First-principles data

crystal	space group	theory	result
orthorhombic CClN3Y2	Cmmm	r²SCAN	electron effective mass along the b axis 0.66 m_0; electron effective mass along c 0.85 m_0; electron effective mass along a 1.0 m_0
Fr3MnBr5	I4/mcm	r2SCAN+U+rVV10	m_e* (∥ ab) 0.33 m_0; electron effective mass along c 0.31 m_0
triclinic C20H11F2NO2	P-1	r2SCAN+rVV10	m_e* at 2° from b 7.2 m_0
monoclinic C4H4Li2O6	C2	r2SCAN+rVV10	conduction-band effective mass at 7° from the normal to the (001) plane 2.1 m_0; electron effective mass along the b axis 7.7 m_0; electron effective mass at 7° from the a axis 20 m_0